Simulation summary

formula & symmetry & system & measured & method & remark & result \\
\hline
Sc2GeTe & P63/mmc & +2.4% uniaxial strain along [11-20] & - & DFT-PBEsol & - & volume 22.7 Å³/atom \\
K₂AsOF₅ & #107 & - & - & MS-PBEl & - & volume 17.3 Å³/atom \\
Rb3Ag2AuCl6 & C2/m & - & - & DFT-HSE06 & - & calculated band gap 4.80 eV \\
bismuth oxyselenide (Bi₂O₂Se) & #139 & biaxially strained by +3% in the (110) plane, cell otherwise fixed & - & DFT-HSE06 & - & calculated smallest direct gap 1.778 eV; energy relative to the unstrained cell 18.38 meV/atom; mean in-plane stress, positive in tension 5.184 GPa \\
AuPSe₂ & #1 & - & - & r2SCAN+D3(BJ) & - & density of states within about 0.4 eV of the Fermi level 0.169 states/eV per atom; highest zone-centre vibration of the computed cell 503.1 cm⁻¹ \\
RhBiSe & P213 & - & - & DFT-PBEsol & - & formation energy -0.44 eV/atom \\
AlInNa₂Se₃S & #1 & - & - & DFT-HSE06 & doubtful: it includes the strain energy of another functional's geometry & energy of mixing from Na2InAlSe4 and Na2InAlS4 in the I-4 structure 1.343 meV/atom \\
CuZnSi & #216 & - & - & r2SCAN+D3(BJ) & - & volume 14.7 Å³/atom \\
Mo2CoP & Amm2 & on the lattice of Ta2CoP & - & SCAN+rVV10 & - & calculated band gap 0.00 eV \\
In₂GeF₄ & #139 & - & - & rVV10 & - & elastic constant C13 17.79 GPa; elastic constant C33 33.55 GPa; elastic constant C44 15.64 GPa; Poisson's ratio (Hill average) 0.283; longitudinal speed of sound in a polycrystal 3.241 km/s; transverse speed of sound in a polycrystal 1.783 km/s \\
Ti3Mo2WB6 & C2 & - & - & MACE-MPA-0 (machine-learned potential) & - & volume 10.4 Å³/atom \\
ZnAgIn₂ & #6 & - & - & DFT-PBEsol & - & longitudinal speed of sound in a polycrystal 3.280 km/s; transverse speed of sound in a polycrystal 1.539 km/s; elastic Debye temperature 189.2 K \\
ZnCr₂ & #139 & lattice parameters set to Cr₂Al values & - & PET-OMat-S (machine-learned potential) & without LO-TO splitting & highest zone-center phonon frequency 245 cm-1 \\
Sc2TiN & Immm & - & - & rev-vdW-DF2 & - & formation energy -1.03 eV/atom \\
AlRh₂Ta & #123 & - & - & PBEsol+DMFT & - & largest lasting moment of a d shell in the paramagnet 0.000 μB; largest instantaneous moment of a d shell 1.186 μB; mass enhancement of the quasiparticles 1.039 \\
Mg2LiGaS4 & I-42m & - & - & DFT-PBEsol & - & elastic constant C13 45.69 GPa; elastic constant C33 64.94 GPa; elastic constant C44 29.81 GPa; Poisson's ratio (Hill average) 0.333; longitudinal speed of sound in a polycrystal 5.567 km/s; transverse speed of sound in a polycrystal 2.784 km/s \\
Rb₂GeF₂Cl₄ & #139 & lattice parameters set to Cs₂GeF₂Cl₄ values & - & DFT-HSE06 & - & calculated band gap 4.53 eV \\
Pt₂ZrSr & #123 & - & - & DFT-HSE06 & - & bulk modulus 92 GPa \\
bismuth indate (BiInO₃) & #33 & biaxially strained by +2.4% in the (001) plane, cell otherwise fixed & - & DFT-PBEsol & - & lowest optical phonon at the zone centre (negative if imaginary) 38.11 cm⁻¹; mean electronic relative permittivity 6.194; long-wavelength refractive index (mean over directions) 2.489 \\
GaTiSi & #63 & ε_biax = +1.2% in the (001) plane & - & DFT (LDA) & - & volume 14.6 Å³/atom \\
rocksalt lead(II) selenide & #225 & ε_[111] = -1.2%, uniaxial & unstrained PbSe (Fm-3m): band gap = 0.28 eV (300 K) & B3LYP & - & calculated band gap 1.34 eV \\
InPdZrLi & #216 & - & - & SevenNet-l3i5 (machine-learned potential) & - & longitudinal speed of sound in a polycrystal 4.340 km/s; transverse speed of sound in a polycrystal 1.850 km/s; elastic Debye temperature 239.2 K \\
Ga₄ScN₅ & #119 & - & - & MACE-MPA-0 (machine-learned potential) & - & shear modulus (Hill average) 72.62 GPa; Young's modulus (Hill average) 187.2 GPa; elastic constant C11 304.2 GPa; elastic constant C12 40.83 GPa; elastic constant C13 114.4 GPa; elastic constant C33 188.0 GPa \\
Ba₄As₂BrI & #166 & - & - & SevenNet-0 (machine-learned potential) & - & volume 41.0 Å³/atom \\